DFT results

Crystal, System, Method, Remark, Result
the reactant complex of the gas-phase protolysis Ta(NH2)Br4 + NH3 → Ta(NH2)2Br3 + HBr, singlet, ωB97X-D3(BJ), -, "entropy with respect to the infinitely separated reactants (298 K, 1 bar) -135.7 J/(mol K); Hirshfeld charge of the first reactant fragment -0.23 e"
reactant complex of the gas-phase protolysis MoH2Cp2 + CH3CH2OH → MoH(CH3CH2O)Cp2 + H2, S = 0, ωB97X-D3(BJ), -, "entropy with respect to the infinitely separated reactants (298 K, 1 bar) -147.3 J/(mol K); Hirshfeld charge of the first reactant fragment 0.08 e"
product-side complex on the gas-phase ligand-exchange pathway from MoO₂F₂ + TiCl₄ to MoO₂ClF + TiCl₃F, S = 0, ωB97X-D3(BJ), -, "entropy with respect to the infinitely separated reactants (298 K, 1 bar) -160.2 J/(mol K); length of the additional O-Ti bond between the two reactants 1.92 Å; O–Ti Mayer BO (additional inter-reactant bond) 0.63; Hirshfeld charge of the first reactant fragment 0.03 e"
an intermediate of the gas-phase oxidative addition Rh(EtCp)(CO) + CH4 → RhH(EtCp)(CH3)(CO), "singlet, with both the old and the new bonds", ωB97X-D3(BJ), -, "entropy with respect to the infinitely separated reactants (298 K, 1 bar) -130.5 J/(mol K); Hirshfeld charge of the first reactant fragment -0.03 e"
intermediate formed when IrH₃F₃ undergoes gas-phase ligand exchange with SiH₄ to yield IrH₄F₂ and SiH₃F, "S = 3/2, reacting bonds limited to Ir-F (old) and Si-F (new)", ωB97X-D3(BJ), "a species has a lower, rearranged form; a species is a high-lying quartet, not what would really form", "entropy with respect to the infinitely separated reactants (298 K, 1 bar) -74.9 J/(mol K)"
product complex of the gas-phase protolysis Ni(EtCp)2 + CH3OH → Ni(CH3O)(EtCp) + EtCpH, triplet; EtCpH: 1-ethylcyclopentadiene, ωB97X-D3(BJ), -, "entropy with respect to the infinitely separated reactants (298 K, 1 bar) -151.2 J/(mol K); Hirshfeld charge of the first reactant fragment 0.25 e; net spin population (α − β) on the first reactant moiety 1.81"
encounter complex of WBr₅ and (CH₃)₃CNH₂ in the gas-phase protolysis yielding W((CH₃)₃CNH)Br₄ and HBr, 2S+1 = 2, ωB97X-D3(BJ), -, "entropy with respect to the infinitely separated reactants (298 K, 1 bar) -195.8 J/(mol K); Hirshfeld charge of the first reactant fragment -0.21 e; net spin population (α − β) on the first reactant moiety 0.98"
product-side complex on the gas-phase ligand-exchange pathway from HfCl₄ + Ga(CH₃)₃ to Hf(CH₃)Cl₃ + Ga(CH₃)₂Cl, S = 0, ωB97X-D3(BJ), -, "entropy with respect to the infinitely separated reactants (298 K, 1 bar) -156.2 J/(mol K); length of the additional Cl-Ga bond between the two reactants 2.38 Å; Cl–Ga Mayer BO (additional inter-reactant bond) 0.49; Hirshfeld charge of the first reactant fragment -0.06 e"
the product complex of the gas-phase ligand exchange HfCl4 + GeH4 → HfHCl3 + GeH3Cl, singlet, ωB97X-D3(BJ), -, "entropy with respect to the infinitely separated reactants (298 K, 1 bar) -117.3 J/(mol K); Hirshfeld charge of the first reactant fragment -0.10 e"
intermediate of the gas-phase silylation Rh(Me-amd)(CO)2 + Si2H6 → Rh(SiH3)(CO)2 + SiH3N(C(CH3)(NCH3))(CH3), "singlet, whose only reacting bonds are the old Rh-N and the new Rh-Si; Me-amd: N,N'-dimethylacetamidinate", ωB97X-D3(BJ), -, "entropy with respect to the infinitely separated reactants (298 K, 1 bar) -162.0 J/(mol K); length of the additional Rh-Si bond between the two reactants 2.34 Å; Rh–Si Mayer BO (additional inter-reactant bond) 0.83; Hirshfeld charge of the first reactant fragment 0.24 e"
pre-reactive complex for the protonolysis reaction Ta(CH₃)₂(OH)Cl₂ + H₂O → Ta(CH₃)(OH)₂Cl₂ + CH₄ in the gas phase, S = 0, ωB97X-D3(BJ), -, "entropy with respect to the infinitely separated reactants (298 K, 1 bar) -144.6 J/(mol K); Hirshfeld charge of the first reactant fragment -0.18 e"
intermediate formed when TaH(CH₃)₂Cl₂ undergoes gas-phase ligand exchange with BH₃ to yield TaH₂(CH₃)Cl₂ and BH₂CH₃, "singlet, with both the reactant and the product bonds", ωB97X-D3(BJ), -, "entropy with respect to the infinitely separated reactants (298 K, 1 bar) -176.3 J/(mol K); length of the additional Ta-B bond between the two reactants 2.25 Å; Ta–B Mayer BO (additional inter-reactant bond) 0.58; length of the additional Ta-H bond between the two reactants 2.00 Å; Ta–H Mayer BO (additional inter-reactant bond) 0.33; Hirshfeld charge of the first reactant fragment 0.10 e"
reactant complex of the gas-phase abstraction Rh(EtCp)(chd) + F → Rh(cyclo[C(CHCH3)CHCHCHCH])(chd) + HF, "doublet; chd: 1,3-cyclohexadiene", ωB97X-D3(BJ), -, "entropy with respect to the infinitely separated reactants (298 K, 1 bar) -112.6 J/(mol K); length of the additional Rh-F bond between the two reactants 1.97 Å; Rh–F Mayer BO (additional inter-reactant bond) 0.55; Hirshfeld charge of the first reactant fragment 0.36 e; net spin population (α − β) on the first reactant moiety 0.95"
reactant complex of the gas-phase abstraction Cu(hfac)(vtms) + OH → Cu(Si(CH2)(CH3)2(CHCH2))(hfac) + H2O, "doublet; hfac: hexafluoroacetylacetonate, vtms: vinyltrimethylsilane, SiC5H12", ωB97X-D3(BJ), -, "entropy with respect to the infinitely separated reactants (298 K, 1 bar) -142.2 J/(mol K); length of the additional Cu-O bond between the two reactants 1.81 Å; Cu–O Mayer BO (additional inter-reactant bond) 0.98; Hirshfeld charge of the first reactant fragment 0.34 e; net spin population (α − β) on the first reactant moiety 0.84"
reactant complex of the gas-phase ligand exchange NiH(tmeda)Cl + BH3 → NiH2(tmeda) + BH2Cl, triplet; tmeda: tetramethylethylenediamine, ωB97X-D3(BJ) (ωB97X-V for some structures), a ground state's spin is unsure, "entropy with respect to the infinitely separated reactants (298 K, 1 bar) -154.4 J/(mol K)"
the reactant complex of the gas-phase ligand exchange WH3Br2 + BH3 → WH4Br + BH2Br, doublet, ωB97X-D3(BJ), -, "entropy with respect to the infinitely separated reactants (298 K, 1 bar) -147.7 J/(mol K); length of the additional W-B bond between the two reactants 2.18 Å; W–B Mayer BO (additional inter-reactant bond) 0.62; length of the additional W-H bond between the two reactants 2.26 Å; W–H Mayer BO (additional inter-reactant bond) 0.13; length of the additional H-B bond between the two reactants 1.30 Å"
an intermediate of the gas-phase ligand exchange CuCl + Ga(CH3)3 → Cu(CH3) + Ga(CH3)2Cl, "singlet, with both the old and the new bonds", ωB97X-D3(BJ), -, "entropy with respect to the infinitely separated reactants (298 K, 1 bar) -145.9 J/(mol K); length of the additional Cu-Ga bond between the two reactants 2.35 Å; Cu–Ga Mayer BO (additional inter-reactant bond) 0.28; Hirshfeld charge of the first reactant fragment 0.08 e"
product complex of the gas-phase protolysis NiCp(NO) + HI → NiI(NO) + CpH, S = 0, ωB97X-D3(BJ), spin-contaminated, "entropy with respect to the infinitely separated reactants (298 K, 1 bar) -104.9 J/(mol K); Hirshfeld charge of the first reactant fragment 0.27 e; absolute value of the total spin population summed over the first reactant's atoms 0.04"
encounter complex of RuF₅ and CH₃CH(CH₃)OH in the gas-phase protolysis yielding Ru(CH₃CH(CH₃)O)F₄ and HF, multiplicity = 4, ωB97X-D3(BJ), -, "entropy with respect to the infinitely separated reactants (298 K, 1 bar) -175.7 J/(mol K); Hirshfeld charge of the first reactant fragment -0.29 e; net spin population (α − β) on the first reactant moiety 2.98"
reactant complex of the gas-phase ligand exchange Ti(CH3)2Cp2 + AlH3 → TiH(CH3)2Cp + AlH2Cp, S = 0, ωB97X-D3(BJ), -, "entropy with respect to the infinitely separated reactants (298 K, 1 bar) -167.9 J/(mol K); length of the additional Ti-Al bond between the two reactants 3.26 Å; Ti–Al Mayer BO (additional inter-reactant bond) 0.16; length of the additional C-Al bond between the two reactants 2.19 Å; C–Al Mayer BO (additional inter-reactant bond) 0.47; Hirshfeld charge of the first reactant fragment 0.32 e"
the reactant complex of the gas-phase protolysis ScCp2Cl + CH3CH2OH → Sc(CH3CH2O)Cp2 + HCl, singlet, ωB97X-D3(BJ), -, "entropy with respect to the infinitely separated reactants (298 K, 1 bar) -186.1 J/(mol K); Hirshfeld charge of the first reactant fragment -0.19 e"
pre-reactive complex of the abstraction Ta(CH₃O)₅ + Cl → Ta(CH₃O)₄(HCHO) + HCl in the gas phase, 2S+1 = 2, ωB97X-D3(BJ), -, "entropy with respect to the infinitely separated reactants (298 K, 1 bar) -122.2 J/(mol K); length of the additional Ta-Cl bond between the two reactants 2.44 Å; Ta–Cl Mayer BO (additional inter-reactant bond) 0.86; Hirshfeld charge of the first reactant fragment 0.27 e; net spin population (α − β) on the first reactant moiety 0.96"
the product complex of the gas-phase protolysis Ni(EtCp)2 + HCl → Ni(EtCp)Cl + EtCpH, triplet; EtCpH: 1-ethylcyclopentadiene, ωB97X-D3(BJ), -, "entropy with respect to the infinitely separated reactants (298 K, 1 bar) -129.7 J/(mol K); Hirshfeld charge of the first reactant fragment 0.30 e; net spin population (α − β) on the first reactant moiety 1.90"
the reactant complex of the gas-phase protolysis Ti(OH)Br3 + H2O → Ti(OH)2Br2 + HBr, singlet, ωB97X-D3(BJ), -, "entropy with respect to the infinitely separated reactants (298 K, 1 bar) -140.6 J/(mol K); Hirshfeld charge of the first reactant fragment -0.18 e"
initial complex formed between CoCl₂ and SiH₂Cl₂ in the gas phase before the oxidative-addition step that yields Co(SiH₂Cl)Cl₃, multiplicity = 4, ωB97X-D3(BJ), -, "entropy with respect to the infinitely separated reactants (298 K, 1 bar) -133.5 J/(mol K); Hirshfeld charge of the first reactant fragment -0.16 e; net spin population (α − β) on the first reactant moiety 2.94"
reactant complex of the gas-phase oxidative addition IrCp + CH3CH2I → Ir(C2H5)CpI, 2S+1 = 3, ωB97X-D3(BJ), -, "entropy with respect to the infinitely separated reactants (298 K, 1 bar) -165.2 J/(mol K); Hirshfeld charge of the first reactant fragment -0.21 e; net spin population (α − β) on the first reactant moiety 1.83"
product complex of the gas-phase ligand exchange Co(Me-amd)2 + Zn(C2H5)2 → Co(Me-amd)(C2H5) + Zn(Me-amd)(C2H5), "quartet; Me-amd: N,N'-dimethylacetamidinate", ωB97X-D3(BJ), -, "entropy with respect to the infinitely separated reactants (298 K, 1 bar) -196.5 J/(mol K); length of the additional N-Zn bond between the two reactants 2.10 Å; N–Zn Mayer BO (additional inter-reactant bond) 0.33; Hirshfeld charge of the first reactant fragment 0.11 e; net spin population (α − β) on the first reactant moiety 2.86"